Computed values

AlAcF$_6$ [R$\bar{3}$m, No. 166] by r2SCAN+rVV10 -> volume 12 Å³ per atom
WI2Cl4 [P-1] by HSEsol -> volume 31 Å³ per atom